{"compound": "InAlO3", "space_group": "No. 194", "method": "LDA", "hole mass (harmonic mean over directions) [m_e]": 1.448}
{"compound": "MnTi2PbO6", "space_group": "No. 146", "method": "r²SCAN", "remark": "doubtful", "hole mass (harmonic mean over directions) [m_e]": 3.903}